DFT results

## cubic Sc2O3 (Ia-3), interstitial H, charge -1, C3 symmetry
RPBE at r²SCAN's lattice results
H–Sc separation averaged over 3 neighbours of the defect's hydrogen atom (80-site supercell, single-k-point sampling): 2.093 Å